First-principles data

When an extra F atom in amorphous TiSi (in one cell, at the most stable site, with nearby atoms Ti 1.98, Ti 2.12, Ti 2.20, Ti 2.26 Å away, without zero-point energy) is calculated with RPBE on rescaled r²SCAN geometries (remark: not checked against measurements; a most stable site has a host atom moved to another place, and a lower one may have been missed; a learned potential made the glass), the solution energy at the most stable site (per atom, from F2 gas) is -2.53 eV. When a single O atom inserted into amorphous Ta36Si14N50 (in one cell, at the most stable site, with nearby atoms Si 1.73, Ta 2.00, Ta 2.64 Å away, without zero-point energy) is calculated with DFT-r2SCAN (remark: not checked against measurements; a learned potential made the glass), the solution energy at the most stable site (per atom, from triplet O2 gas) is -4.02 eV. We ran DFT-r2SCAN on a single H atom inserted into amorphous Ta2N (mean over cells, without zero-point energy) (remark: not checked against measurements; a learned potential made the glass) and found that its solution energy at the most stable site (per atom, from H2 gas) is -0.62 eV. When a single Cl atom inserted into amorphous Ti42Si8N50 (mean over cells, without zero-point energy) is calculated with RPBE on rescaled r²SCAN geometries (remark: not checked against measurements; a most stable site has a host atom moved to another place, and a lower one may have been missed; the glass itself settled at a site, which makes this unsure; a site's energy may be too low, if the glass itself settled; a learned potential made the glass), the solution energy at the most stable site (per atom, from Cl2 gas) is -1.13 eV. When a single Cl atom inserted into amorphous WSi2 (mean over cells, without zero-point energy) is calculated with PBEsol on rescaled r²SCAN geometries (remark: not checked against measurements; the glass itself settled at a site, which makes this unsure; a site's energy may be too low, if the glass itself settled; a most stable site has a host atom moved to another place, and a lower one may have been missed; a learned potential made the glass), the solution energy at the most stable site (per atom, from Cl2 gas) is 0.56 eV. We ran DFT-r2SCAN on a single H atom inserted into amorphous TaN (mean over cells, without zero-point energy) (remark: not checked against measurements; a learned potential made the glass) and found that its solution energy at the most stable site (per atom, from H2 gas) is -0.37 eV. When a single N atom inserted into amorphous Ta2N (in one cell, at the most stable site, with nearby atoms Ta 2.10, Ta 2.11, Ta 2.15, Ta 2.17, Ta 2.20, Ta 2.22 Å away, without zero-point energy) is calculated with DFT-r2SCAN (remark: not checked against measurements; a learned potential made the glass), the solution energy at the most stable site (per atom, from N2 gas) is -2.67 eV. When a single N atom inserted into amorphous MoN (mean over cells, without zero-point energy) is calculated with DFT-r2SCAN (remark: not checked against measurements; a most stable site has a host atom moved to another place, and a lower one may have been missed; a learned potential made the glass), the solution energy at the most stable site (per atom, from N2 gas) is -0.72 eV.